Calculated properties

Q: What does DFT (r2SCAN) give for the (110) surface of HfRh [Pm-3m] (ending in HfRh over HfRh)?
A: The work function is 4.02 eV.

Q: What does r2SCAN with HSE06 band edges give for a chlorine-on-oxygen substitution in double perovskite WCa<sub>3</sub>O<sub>6</sub> (site 4e at 0.26 0.73 0.43) (remark: further charges may be stable)?
A: The emission width at 300 K (hole capture at charge 0) is 0.69 eV.

Q: What does r2SCAN with HSE06 band edges give for an aluminum-on-hafnium substitution in ZrHf<sub>3</sub>O<sub>8</sub> [I-42m] (site 2a at 0 0 0)?
A: The zero phonon line (electron capture at charge 0) is 5.16 eV, the relaxation energy (electron capture at charge 0) is 1.81 eV, the mean phonon energy (electron capture at charge 0) is 50 meV, the lower bound on the Huang Rhys factor (electron capture at charge 0) is 36.3, the classical barrier to nonradiative capture (electron capture at charge 0) is 1.55 eV and the emission peak if radiative (electron capture at charge 0) is 3.35 eV.

Task: estimate the r2SCAN with HSE06 band edges result for a hydrogen interstitial in zircon-type ScPO<sub>4</sub> (in the growth that favours it most).
Answer: formation energy with Fermi level in mid gap 1.63 eV

Task: estimate the hybrid DFT (HSE06) result for a ZrHfO<sub>4</sub>(100) slab [Cmmm] (outermost layer O, subsurface HfZrO<sub>2</sub>, from the bulk band edges).
Answer: electron affinity 3.18 eV

Task: estimate the r2SCAN+rVV10 with HSE06 band edges result for a phosphorus-on-selenium substitution in ZrSe<sub>3</sub> [P2<sub>1</sub>/m] (site 2e at 0.04 0.25 0.83).
Answer: transition level above valence band (0/-1) 0.44 eV and transition level below conduction band (0/-1) 0.60 eV

Q: What does DFT (r2SCAN) give for a random solid solution of TiIr<sub>2.25</sub>Zn<sub>0.75</sub> [Pm-3m]?
A: The formation energy is -0.69 eV per atom.

Q: What does r2SCAN with HSE06 band edges give for a calcium monovacancy in CaGe<sub>4</sub>O<sub>9</sub> [C2]?
A: The transition level above valence band (+2/+1) is 0.92 eV, the transition level below conduction band (+2/+1) is 4.25 eV, the transition level above valence band (-1/-2) is 1.98 eV and the transition level below conduction band (-1/-2) is 3.19 eV.

Task: estimate the r2SCAN with HSE06 band edges result for a lithium-on-beryllium substitution in BeHgS<sub>2</sub> [Pna2<sub>1</sub>] (in the growth that favours it most) (remark: further charges may be stable).
Answer: formation energy with Fermi level at valence band top (charge +1) 0.61 eV and formation energy with Fermi level at valence band top (charge -1) 1.52 eV

Task: estimate the r2SCAN+rVV10 with HSE06 band edges result for a magnesium-on-copper substitution in NbCu<sub>2</sub>KSe<sub>4</sub> [Ama2] (site 4a at 0 0 0.26, in the growth that favours it most).
Answer: formation energy with Fermi level at valence band top (charge +1) 0.32 eV, formation energy with Fermi level at valence band top (charge 0) 1.74 eV and formation energy with Fermi level at valence band top (charge -1) 3.82 eV

Task: estimate the DFT (r2SCAN) result for a Pt<sub>7</sub>Mn(111) slab [Fm-3m] (outermost layer 4 Pt, subsurface MnPt<sub>3</sub>).
Answer: work function 5.63 eV

Q: What does PBE0 give for the chlorine-germanium pair (Cl<sub>O</sub>–Ge<sub>Al</sub>) in α-Al<sub>2</sub>O<sub>3</sub> [R-3c] (remark: the host may rearrange around Cl_O(-1))?
A: The binding energy (positive if they attract) (Cl_O(-1) + Ge_Al(-1) → Cl_O–Ge_Al(-2)) is 2.21 eV.

Q: What does HSE06 on a learned potential's paths give for vacancy-mediated oxygen self-diffusion in Sn<sub>7</sub>TiO<sub>16</sub> [Immm] (ion charge: -2, path: the easiest)?
A: The migration barrier is 1.28 eV.

Task: estimate the DFT (r2SCAN) result for a dilute Si solute in NbVP [Pnma] (remark: it replaces P).
Answer: heat of solution at saturation -0.07 eV and change of volume 2.1 Å³ per solute atom

Task: estimate the r2SCAN+rVV10 result for Si<sub>2</sub>Se [Cmcm].
Answer: nearest neighbours (Si–Si) 2.31 Å and nearest neighbours (Si–Se) 2.32 Å

Task: estimate the r2SCAN+U result for a Ti<sub>2</sub>MnO<sub>4</sub>(110) slab [I4<sub>1</sub>/a] (outermost layer half a layer of Mn, subsurface O).
Answer: computed gap at face 0.75 eV